Calculated properties

- FeTl2MgF6 (space group Cmmm, No. 65): PBE+U total magnetic moment per atom 0.40 μB per atom
- PtCo3Fe4 (space group Cmmm, No. 65): GGA-PBE mean density of states in a window of roughly ±0.2 eV centred on EF 0.968 states/eV per atom, electron spin polarization in an energy window around EF -68.96 %, largest atomic spin magnetic moment 2.826 μ_B
- TiS2, 2D sheet: GGA-PBE VBM depth below vacuum 5.77 eV
- ordered SnSe0.75S0.25 (space group Pm-3m, No. 221): GGA-PBE incompressibility 51 GPa
- HfZr2S6 (space group P-3m1, No. 164): r²SCAN formation enthalpy -1.50 eV/atom
- Cs2HF (space group R-3m, No. 166), +2.4% strain applied along the [0001] axis: WC computed band gap 3.03 eV
- ordered LiCl0.75Br0.25 (space group Cmmm, No. 65): revPBE lowest optical-branch frequency at the BZ center (negative for an imaginary mode) 73.77 cm-1
- ZrCo2Si2 (space group I4/mmm, No. 139): PET-OMAD-S (machine-learned potential) volume per atom 13.1 Å³ per atom
- hcp Rh: GGA-PBE (remark: without LO-TO splitting) maximum zone-center phonon frequency (no LO-TO splitting) 236 cm-1
- CuNaO (space group I4/mmm, No. 139): r²SCAN directionally averaged hole effective mass (harmonic mean) 3.514 m0
- NbS2 (space group I41/amd, No. 141): GGA-PBE formation enthalpy -0.97 eV/atom [measured: NbS2 (phase not stated): formation enthalpy = -356 kJ/mol, or -1.23 eV/atom (298.15 K)]
- AuAgPd2In2 (space group P-6m2): GGA-PBE computed band gap 0.00 eV
- ordered Zr0.25Ti0.75O2 (space group Cmmm, No. 65): GGA-PBE cell parameter a 6.625 Å, unit-cell parameter b 6.684 Å, c lattice constant 6.094 Å, ρ 4.465 g/cm³, average nearest-neighbor distance ⟨dNN⟩ 1.975 Å
- Cu2ScN2I (space group I-4m2): SevenNet-l3i5 (machine-learned potential) VRH shear modulus G 28.65 GPa, Young's modulus E in the Hill approximation 79.92 GPa, elastic stiffness c11 172.6 GPa, elastic stiffness c12 131.7 GPa, elastic stiffness c13 94.92 GPa, elastic stiffness c33 161.2 GPa
- Zr2CN (space group P4/mmm, No. 123): GGA-PBEsol volume per atom 12.2 Å³ per atom
- WTaSi4 (space group C2/m, No. 12), +3% strain applied along the [100] axis: GGA-PBEsol mean density of states in a window of roughly ±0.2 eV centred on EF 0.255 states/eV per atom